First-principles data

At the r2SCAN+rVV10 level, BiOF (space group Pnma) shows a nearest neighbours (Bi–O) of 2.23 Å and a nearest neighbours (Bi–F) of 2.37 Å.

At the r2SCAN+U level, K3Cu2NiF9 (space group C2) shows a nearest neighbours (Cu–F) of 1.88 Å, a nearest neighbours (Ni–F) of 1.96 Å and a nearest neighbours (K–F) of 2.72 Å.

At the r2SCAN+rVV10 level, C2O3F6 (space group P-1) shows a nearest neighbours (C–F) of 1.32 Å, a nearest neighbours (C–O) of 1.39 Å and a nearest neighbours (O–O) of 1.43 Å.

At the HSE06 level, C21H14N2O (space group P21) shows a calculated least direct gap of 3.23 eV and a calculated band gap with spin-orbit coupling of 3.21 eV.

At the r2SCAN level, Al3ZnAg4Sr2 (space group P-4m2) shows an absorption of a small sphere in water (400 to 700 nm) of 28 μm²/μm³ and an absorption of a small sphere in water (700 to 1350 nm) of 4.0 μm²/μm³.

According to r2SCAN, SnNb3Ta4 (space group P4/mmm) has an elastic constant (C11) of 266 GPa, an elastic constant (C12) of 126 GPa, an elastic constant (C13) of 146 GPa, an elastic constant (C33) of 257 GPa, an elastic constant (C44) of 63.5 GPa and an elastic constant (C66) of 48.1 GPa.

According to r2SCAN, Ni4Au2Sn7 (space group C2/m) has an elastic constant (C46) of 0.7 GPa.

According to r2SCAN, VGaSr2O6 (space group Fm-3m) has a formation energy of -2.80 eV/atom.